First-principles data

We ran GFN1-xTB (tight binding) on titania(B) (ε_biax = +2.4% in the (010) plane) and found that its directionally averaged hole effective mass (harmonic mean) is 2.733 m_e, its strain energy per atom is 8.233 meV atom⁻¹ and its average in-plane stress (tensile positive) is 4.896 GPa. As measured, unstrained TiO2 (anatase, I41/amd) has a hole mass of 0.8 m_e.
When AsBrPbSr (Pmm2, #25) (1.5 GPa) is calculated with PBE+D3(BJ), the directionally averaged hole effective mass (harmonic mean) is 0.810 m_e.
We ran PBE on TiZrO4 (Cmmm) (on the lattice of HfZrO4) and found that its directionally averaged hole effective mass (harmonic mean) is 2.163 m_e.
When Al3As5Ga3Sb (Cm, #8) (ε_biax = +1% in the (001) plane) is calculated with r2SCAN, the directionally averaged hole effective mass (harmonic mean) is 0.185 m_e, the strain energy per atom is 2.284 meV atom⁻¹ and the average in-plane stress (tensile positive) is 1.560 GPa.
When HgTe3Zn2 (P63mc, #186) is calculated with PBE, the directionally averaged hole effective mass (harmonic mean) is 0.112 m_e.
When AuBr6Cs2In (I4/mmm, #139) is calculated with PBE, the directionally averaged hole effective mass (harmonic mean) is 0.686 m_e.
We ran PBE on O6Pb2SnTi (Pmm2, #25) and found that its directionally averaged hole effective mass (harmonic mean) is 0.636 m_e.
When K2ZrO3 (Pnma) (+4.5% shear strain between [001] and [010]) is calculated with LDA, the directionally averaged hole effective mass (harmonic mean) is 2.443 m_e.